First-principles data

Na₄AsBr (#139), -3% biaxial strain in (001), no Poisson relaxation / DFT-LDA / energy relative to the unstrained structure 8.144 meV atom⁻¹ / mean in-plane stress σ∥ (positive = tensile) -1.704 GPa
InY₂AlN₄ (#156), +0.5% (0001) biaxial strain / CHGNet 0.3.0 (machine-learned potential) / energy relative to the unstrained structure 0.350 meV atom⁻¹ / mean in-plane stress σ∥ (positive = tensile) 0.696 GPa
Ga₅AlN₆ (#8), +4.5% biaxial strain in (100), no Poisson relaxation / PET-MAD-S 1.6 (machine-learned potential) / energy relative to the unstrained structure 60.11 meV atom⁻¹ / mean in-plane stress σ∥ (positive = tensile) 17.45 GPa
Pd₂SeTe (#187), +2% (11-20) biaxial strain / PET-OMAD-S (machine-learned potential) / energy relative to the unstrained structure 4.000 meV atom⁻¹ / mean in-plane stress σ∥ (positive = tensile) 1.587 GPa
C40 VSi₂, -0.8% strain applied along the [11-20] axis / SevenNet-0 (machine-learned potential) / energy relative to the unstrained structure 0.379 meV atom⁻¹ / σ_uniaxial (tensile > 0) -1.183 GPa
Co3Ni2Si10 (C2/m), +2% uniaxial strain along [001], other dimensions held / GFN1-xTB (tight binding) / energy relative to the unstrained structure 3.485 meV atom⁻¹ / σ_uniaxial (tensile > 0) 3.597 GPa
Cu₂CdHfO₄ (#12), +1% (001) biaxial strain / MACE-MPA-0 (machine-learned potential) / energy relative to the unstrained structure 1.924 meV atom⁻¹ / mean in-plane stress σ∥ (positive = tensile) 2.079 GPa
NbTi₃O₈ (#21), sheared by +1.5% between the [100] and [010] axes / CHGNet 0.3.0 (machine-learned potential) / energy relative to the unstrained structure 0.120 meV atom⁻¹ / shear stress 0.221 GPa
Hf2ZrTiN4 (Cm), +3% biaxial strain in the (010) plane / PET-OMAD-S (machine-learned potential) / energy relative to the unstrained structure 27.35 meV atom⁻¹ / mean in-plane stress σ∥ (positive = tensile) 12.96 GPa
WMoS₄, ultrathin sheet, biaxially strained in plane by -0.5% / Stillinger-Weber (force field) / energy relative to the unstrained structure 0.641 meV atom⁻¹ / mean in-plane stress (σxx + σyy)/2 (negative in compression) -0.742 N/m
SiO₂ (#9), +1% strain applied along the [010] axis / PBEsol+D3(BJ) / energy relative to the unstrained structure 0.216 meV atom⁻¹ / σ_uniaxial (tensile > 0) 0.548 GPa
Hf₃MoN₄ (#31), +1.6% strain applied along the [001] axis / PET-MAD-S 1.6 (machine-learned potential) / energy relative to the unstrained structure 3.922 meV atom⁻¹ / σ_uniaxial (tensile > 0) 7.029 GPa
Ga₂NP (#6), +2% (100) biaxial strain / MACE-MPA-0+D3(BJ) (machine-learned potential) / energy relative to the unstrained structure 5.595 meV atom⁻¹ / mean in-plane stress σ∥ (positive = tensile) 2.901 GPa
NaCO2 (P21/c), -1% uniaxial strain along [010] / GGA-PBEsol / energy relative to the unstrained structure 0.305 meV atom⁻¹ / σ_uniaxial (tensile > 0) -0.760 GPa
Zr₃WGe₃Si₅ (#3), sheared by +2.25% between the [010] and [100] axes / CHGNet 0.3.0 (machine-learned potential) / energy relative to the unstrained structure -6.891 meV atom⁻¹ / shear stress -0.253 GPa
FePtPdNi (#47), -1.5% (010) biaxial strain / SevenNet-l3i5 (machine-learned potential) / energy relative to the unstrained structure 3.702 meV atom⁻¹ / mean in-plane stress σ∥ (positive = tensile) -2.926 GPa
MgCdNF (#156), +3% biaxial strain in (0001), no Poisson relaxation / PET-OMat-S (machine-learned potential) / energy relative to the unstrained structure 13.78 meV atom⁻¹ / mean in-plane stress σ∥ (positive = tensile) 4.273 GPa
AlBN₂ (#156), +2.4% strain applied along the [0001] axis / GGA-PBE / energy relative to the unstrained structure 8.700 meV atom⁻¹ / σ_uniaxial (tensile > 0) 13.71 GPa
GeSi₅ (#44), +2% strain applied along the [001] axis / Tersoff (force field) / energy relative to the unstrained structure 2.451 meV atom⁻¹ / σ_uniaxial (tensile > 0) 1.944 GPa
BaSrTi2O6 (Fm-3m), +1% biaxial strain in the (001) plane / r²SCAN / energy relative to the unstrained structure 2.541 meV atom⁻¹ / mean in-plane stress σ∥ (positive = tensile) 3.505 GPa
K2NaCl3 (P-3m1), +0.75% biaxial strain in the (0001) plane / MACE-MPA-0 (machine-learned potential) / energy relative to the unstrained structure 0.281 meV atom⁻¹ / mean in-plane stress σ∥ (positive = tensile) 0.206 GPa
FeCoNi₂ (#25), -1% strain applied along the [001] axis / MEAM (force field) / energy relative to the unstrained structure 0.696 meV atom⁻¹ / σ_uniaxial (tensile > 0) -2.013 GPa
Co₂SiO₄ (#227), +2.4% biaxial strain in (110), no Poisson relaxation / rigid-ion Morse (force field) / energy relative to the unstrained structure 13.31 meV atom⁻¹ / mean in-plane stress σ∥ (positive = tensile) 8.617 GPa
3R-MoS₂ (#160), -1.5% (0001) biaxial strain / PBE+D3(BJ) / energy relative to the unstrained structure 7.365 meV atom⁻¹ / mean in-plane stress σ∥ (positive = tensile) -4.472 GPa